[PBEsol] cubic SnC2N4 [Pn-3m]: E_form = 0.35 eV per atom
[PBEsol] hexagonal FePtAl [P6_3/mmc]: E_form = -0.52 eV per atom